{"compound": "SiO2 on biaxially strained Si0.5Ge0.5(001) (in-plane lattice constant of Si)", "system": "Si dangling bond (backed by two Si and one Ge, a model of the Pb1 centre) near the interface, 1.0 Å into the Si0.5Ge0.5 from interface 1, total charge 0, reaction: Si• + HF → Si-F + H", "method": "RPBE", "remark": "one path at one site in one model; a route with other bond changes is lower; the released atom ends up bonded, not free; not checked against measurements", "TS energy referenced to the separated reactants, neutral dangling bond and gas-phase HF [eV]": 1.92}
{"compound": "near-interface Ga dangling bond backed by three N, SiO2 on GaN(1-100)", "system": "0.7 Å into the GaN from interface 2, total charge 0, reaction: Ga• + HF → Ga-F + H", "method": "DFT-r2SCAN", "remark": "one path at one site in one model; an end point may not be fully relaxed; more than one step, with one saddle converged; not checked against measurements", "TS energy referenced to the separated reactants, neutral dangling bond and gas-phase HF [eV]": 1.30}